| formula | symmetry | system | functional | result |
|---|---|---|---|---|
| W2MoSi4Ge2 | C2 | -3.6% biaxial strain in the (001) plane, other dimensions held | DFT (LDA) | strain energy 64.17 meV atom⁻¹; direction-averaged in-plane stress σ$_{ip}$ (positive for tension) -23.06 GPa |
| diopside (CaMgSi$_2$O$_6$) | - | biaxially strained by +2% in the (001) plane | rigid-ion Morse (force field) | strain energy 5.073 meV atom⁻¹; direction-averaged in-plane stress σ$_{ip}$ (positive for tension) 3.391 GPa |
| SnGe$_3$ | P3m1 | +2.4% [0001] uniaxial strain | DFT (LDA) | strain energy 5.386 meV atom⁻¹; longitudinal stress in uniaxial tension (+) or compression (−) 2.806 GPa |
| Y$_3$Sc$_3$InN$_7$ | R3m | +1.5% biaxial strain parallel to (0001), zero out-of-plane strain | DFT-PBEsol | strain energy 7.822 meV atom⁻¹; direction-averaged in-plane stress σ$_{ip}$ (positive for tension) 6.551 GPa |